DFT results

clean Ru(0001) compared with amorphous SiO2 with an OH density of 4.1 nm⁻², initial uptake of tricarbonyl(trimethylenemethane)ruthenium after the inhibitor 1,2,4-triazole (100 Pa; a full layer wherever it stays), p_precursor = 10 Pa; transition-state theory on r2SCAN+rVV10 (no better than guessing on published processes) (remark: this method missed its lab check on sticking probabilities; first steps on ideal surfaces, not a film's selectivity; one patch of a glass that a learned potential made; the limits are for a further step that takes 1 s or no time; the reference surface relaxed to a lower form; the slab has a lower form; this approach missed its lab check on selectivity; uptake on Ru(0001) may be too high); lower limit of log10 of the uptake rate on Ru(0001) over that on SiO2 (250 °C) 0.6; lower limit of log10 of the uptake rate on Ru(0001) over that on SiO2 (350 °C) -1.4; upper limit of log10 of the uptake rate on Ru(0001) over that on SiO2 (250 °C) 2.1; upper limit of log10 of the uptake rate on Ru(0001) over that on SiO2 (350 °C) 4.4